DFT results

Calculations on the molybdenum–gallium complex (MoIn–GaIn) in c-indium oxide (charge +2, spin 1/2, on the In site with 6 O at a mean 2.19 Å and the In site with 6 O at a mean 2.19 Å, about C1 symmetry, nucleus: O with 1 Mo at 1.94 Å and 3 In at 2.25 to 2.36 Å, 1.94 Å from the atom with the most spin) with HSE06 yield a ¹⁷O HFC principal value Aii (lowest in magnitude) of 3.75 MHz, a ¹⁷O A-tensor eigenvalue of intermediate magnitude of 5.82 MHz, a largest-magnitude principal value of the ¹⁷O hyperfine tensor of -17.9 MHz and a core-polarization contribution to the ¹⁷O isotropic hyperfine coupling constant of 3.75 MHz.
With r2SCAN, we obtain for zinc on the yttrium site (ZnY) in cubic yttrium oxide (Y site surrounded by 6 O atoms averaging 2.28 Å away, m_tot(q = -1) = 0 μB, m_tot(q = -2) = 1 μB) (remark: it has rearranged away from the named sites; one charge is never the lowest (negative U); one vibration describes it poorly; one charge would lose its carrier to a band; the host also self-traps holes; from an extrapolated curve; such barriers missed their lab check, and real ones can be far lower) a Marcus barrier for valence-band hole capture by the -2 charge state of 1.31 eV.